Computed values

formula  case  functional  remark  result
gaseous LaMe3  name: trimethyllanthanum  CCSD(T)//ωB97X-D3(BJ)  not checked against measurements  vertical ionization potential 8.17 eV; adiabatic ionisation potential (AIP) 7.30 eV; electron affinity (vertical) 0.70 eV; AEA 0.75 eV; anion VDE 0.81 eV
gaseous TiF(OH)3  name: fluorotrihydroxotitanium  B2GP-PLYP-D3(BJ)//ωB97X-D3(BJ)  not checked against measurements  vertical ionization potential 12.05 eV; adiabatic ionisation potential (AIP) 10.84 eV; AEA 0.58 eV; anion VDE 1.42 eV
gaseous ZrCl(OEt)  name: chloro(ethoxo)zirconium  PBE0-D3(BJ)//ωB97X-D3(BJ)  not checked against measurements; a ground state's spin is unsure; not a one-electron transition, so may not be a spectrum's first strong band  vertical ionization potential 6.73 eV
gaseous cyclopentanone  -  B2GP-PLYP-D3(BJ)//ωB97X-D3(BJ)  -  vertical ionization potential 9.39 eV; adiabatic ionisation potential (AIP) 9.22 eV
gaseous SiH3(iPr)  name: isopropylsilane  CCSD(T)//ωB97X-D3(BJ)  not checked against measurements  vertical ionization potential 10.45 eV; adiabatic ionisation potential (AIP) 9.40 eV
gaseous NbF2Cl  name: chlorodifluoroniobium  CCSD(T)//ωB97X-D3(BJ)  not checked against measurements  vertical ionization potential 8.59 eV; adiabatic ionisation potential (AIP) 8.33 eV; electron affinity (vertical) 1.21 eV
gaseous SiH3CH2SiH2Me  name: 1,3-disilabutane  ωB97M-V//ωB97X-D3(BJ)  -  vertical ionization potential 10.69 eV; adiabatic ionisation potential (AIP) 9.62 eV
gaseous Ni(NH3)  name: amminenickel  r2SCAN-D4//ωB97X-D3(BJ)  not checked against measurements; a ground state's spin is unsure; not a one-electron transition, so may not be a spectrum's first strong band  vertical ionization potential 6.09 eV; electron affinity (vertical) 0.39 eV
gaseous RhCp(PH3)  name: (cyclopentadienyl)(phosphine)rhodium  r2SCAN-D4//ωB97X-D3(BJ)  not checked against measurements; a ground state's spin is unsure  vertical ionization potential 6.42 eV; adiabatic ionisation potential (AIP) 6.17 eV; electron affinity (vertical) 0.62 eV; AEA 0.99 eV
gaseous SiMeBr3  name: tribromo(methyl)silane  PBE0-D3(BJ)//ωB97X-D3(BJ)  not checked against measurements  vertical ionization potential 10.12 eV; adiabatic ionisation potential (AIP) 9.86 eV; AEA 0.85 eV; anion VDE 2.60 eV
gaseous Pt(PF3)3  name: tris(trifluorophosphine)platinum  r2SCAN-D4//ωB97X-D3(BJ)  not checked against measurements  vertical ionization potential 9.40 eV; adiabatic ionisation potential (AIP) 8.27 eV; electron affinity (vertical) 1.36 eV; AEA 1.85 eV; anion VDE 2.14 eV
gaseous Ga(O)H  name: hydridooxogallium  B2GP-PLYP-D3(BJ)//ωB97X-D3(BJ)  not checked against measurements  vertical ionization potential 10.21 eV; adiabatic ionisation potential (AIP) 9.98 eV; AEA 0.66 eV; anion VDE 1.53 eV